- GaAl2NAs2 (space group P3m1): DFT (PBE) modulus of rigidity (Hill average) 31.55 GPa, E$_{Hill}$ 83.74 GPa, C$_{11}$ 112.9 GPa, C$_{12}$ 71.77 GPa, C$_{13}$ 44.96 GPa, C$_{33}$ 181.6 GPa
- CsHfF$_3$ (space group #221): CHGNet 0.3.0 (machine-learned potential) modulus of rigidity (Hill average) 23.92 GPa, E$_{Hill}$ 63.23 GPa, C$_{11}$ 101.2 GPa, C$_{12}$ 37.87 GPa, C$_{44}$ 19.80 GPa, ν$_H$ 0.321
- Ga3P2As (space group Imm2), on the lattice of In3P2As: DFT (PBE) (remark: doubtful) modulus of rigidity (Hill average) 29.95 GPa, E$_{Hill}$ 57.51 GPa, ν$_H$ -0.040, polycrystalline longitudinal sound velocity 4.067 km s⁻¹, aggregate shear-wave velocity V$_S$ 2.930 km s⁻¹, Debye temperature derived from elastic moduli 312.6 K
- WVC (space group #33): PET-OMat-S (machine-learned potential) modulus of rigidity (Hill average) 136.1 GPa, E$_{Hill}$ 351.2 GPa, ν$_H$ 0.291, polycrystalline longitudinal sound velocity 6.312 km s⁻¹, aggregate shear-wave velocity V$_S$ 3.430 km s⁻¹, Debye temperature derived from elastic moduli 500.2 K
- Mn$_3$Co$_2$NiGe$_6$ (space group #65): PET-OMat-S (machine-learned potential) modulus of rigidity (Hill average) 82.04 GPa, E$_{Hill}$ 207.2 GPa, ν$_H$ 0.263, polycrystalline longitudinal sound velocity 5.869 km s⁻¹, aggregate shear-wave velocity V$_S$ 3.328 km s⁻¹, Debye temperature derived from elastic moduli 451.6 K
- r-boron nitride (space group #160): DFT-LDA modulus of rigidity (Hill average) 98.67 GPa, E$_{Hill}$ 240.8 GPa, C$_{11}$ 927.0 GPa, C$_{12}$ 220.9 GPa, C$_{13}$ 0.84 GPa [experiment: BN (cubic, F-43m): shear modulus = 405 GPa (polycrystal, 298 K, binderless sintered, grain size 2-12 um); BN (hexagonal, P63/mmc): Young's modulus = 35 GPa (ceramic, hot-pressed, perpendicular to pressing direction)]
- Cs2Se (space group P63/mmc): DFT (PBEsol) modulus of rigidity (Hill average) 7.48 GPa, E$_{Hill}$ 19.48 GPa, C$_{11}$ 32.11 GPa, C$_{12}$ 22.82 GPa, C$_{13}$ 6.14 GPa
- FePt$_2$Ni (space group #47): EAM (force field) modulus of rigidity (Hill average) 55.09 GPa, E$_{Hill}$ 152.1 GPa, ν$_H$ 0.380, polycrystalline longitudinal sound velocity 4.162 km s⁻¹, aggregate shear-wave velocity V$_S$ 1.829 km s⁻¹, Debye temperature derived from elastic moduli 263.3 K
- ordered InP$_{0.5}$As$_{0.5}$ (space group #156): PET-OMat-S+D3(BJ) (machine-learned potential) modulus of rigidity (Hill average) 27.41 GPa, E$_{Hill}$ 70.97 GPa, C$_{11}$ 96.34 GPa, C$_{12}$ 43.99 GPa, C$_{13}$ 30.38 GPa, C$_{33}$ 116.5 GPa
- TlGaSb2 (space group P-4m2): vdW-DF-cx modulus of rigidity (Hill average) 17.35 GPa, E$_{Hill}$ 45.29 GPa, C$_{11}$ 66.14 GPa, C$_{12}$ 20.77 GPa, C$_{13}$ 29.85 GPa, C$_{33}$ 55.87 GPa
- LiAg2 (space group Fd-3m): MACE-MPA-0 (machine-learned potential) modulus of rigidity (Hill average) 21.40 GPa, E$_{Hill}$ 55.67 GPa, C$_{11}$ 64.07 GPa, C$_{12}$ 37.66 GPa, C$_{44}$ 29.59 GPa
- B2 RuGa: PET-MAD-S 1.6 (machine-learned potential) modulus of rigidity (Hill average) 76.90 GPa, E$_{Hill}$ 202.9 GPa, C$_{11}$ 278.1 GPa, C$_{12}$ 141.3 GPa, C$_{44}$ 83.18 GPa, ν$_H$ 0.319
- simple cubic antimony: PET-MAD-S 1.6 (machine-learned potential) modulus of rigidity (Hill average) 25.73 GPa, E$_{Hill}$ 66.38 GPa, C$_{11}$ 127.5 GPa, C$_{12}$ 15.19 GPa, C$_{44}$ 14.33 GPa, ν$_H$ 0.290 [experiment: Sb (R-3m): Young's modulus = 77.9 GPa (298 K), Poisson's ratio = 0.33 (293 K); Sb (trigonal, R-3m): shear modulus = 20 GPa]
- anti-NiAs-type niobium nitride: PET-OMAD-S (machine-learned potential) modulus of rigidity (Hill average) 191.7 GPa, E$_{Hill}$ 475.1 GPa, C$_{11}$ 500.1 GPa, C$_{12}$ 187.1 GPa, C$_{13}$ 162.2 GPa, C$_{33}$ 736.2 GPa [experiment: NbN (phase not stated): shear modulus = 156 GPa (isotropic average); NbN (ε, hexagonal, P63/mmc): Young's modulus = 480 GPa]
- ZrTi$_3$TaN$_5$ (space group #107): MACE-MPA-0 (machine-learned potential) modulus of rigidity (Hill average) 121.2 GPa, E$_{Hill}$ 315.5 GPa, C$_{11}$ 448.9 GPa, C$_{12}$ 240.0 GPa, C$_{13}$ 151.8 GPa, C$_{33}$ 411.9 GPa
- ZnO (space group F-43m): DFT (PBE) modulus of rigidity (Hill average) 39.50 GPa, E$_{Hill}$ 107.4 GPa, C$_{11}$ 153.7 GPa, C$_{12}$ 114.2 GPa, C$_{44}$ 62.66 GPa [experiment: ZnO (P63mc): Young's modulus = 122 GPa (single crystal); ZnO (zincite, P63mc): shear modulus = 44.2 GPa (polycrystal, 298 K, 99% dense, ultrasonic interferometry)]